Calculated properties

formula, case, theory, remark, result
"hydroxylated m-HfO2(-111) termination (per nm²: 2.3 terminal OH, 2.3 μ-OH, 2.3 H2O)", "O atom (bonded to Mo) of intact adsorbed MoO2Cl2, adsorbed at an areal density of 0.76/nm²", r²SCAN on r²SCAN+rVV10 geometries, a bond of the surface opens, Bader atomic charge q(O) in the electronic ground state -0.77 e; q_Bader(O) with the core hole (hole charge included) -0.53 e; increase in the adsorbate's Bader electron population with the core hole (an overestimate of the charge transfer) 0.35
MgO (magnesium monoxide), "vanadium-on-magnesium substitution, in the q = +3 charge state", DFT (r2SCAN), -, average Bader charge of 6 O atoms 1.9 Å from the defect center -1.41 e; average Bader charge of 9 Mg atoms 3.0 Å from the defect center 1.67 e